hexagonal CuDySi in P6₃/mmc, hexagonal by r²SCAN => shear modulus 63 GPa, Young's modulus 156 GPa